First-principles data

LAK on r2SCAN geometries gives an In atom (neighbours O at 2.09, 2.10, 2.18, 2.18 and 2.21 Å; nearest metal Zn at 3.26 Å; 4.86 Å from the defect) at an O vacancy (charge +1; the missing O was bonded to 2 In and 1 Ga; nearest metals In at 2.1 Å, In at 2.2 Å, Ga at 3.0 Å, In at 3.2 Å and Ga at 3.5 Å) in InGaZnO4 in the amorphous state (remark: not checked against measurements; a learned potential made the glass; it may ionize in a larger cell; the isotropic part lacks core polarization; this form is never the stable one in HSE06) an isotropic ¹¹⁵In HFCC of 214 MHz, a smallest-magnitude principal value of the ¹¹⁵In hyperfine tensor of 209 MHz, a principal value of A(¹¹⁵In) with the second-largest magnitude of 209 MHz and a principal value of A(¹¹⁵In) with the largest magnitude of 226 MHz.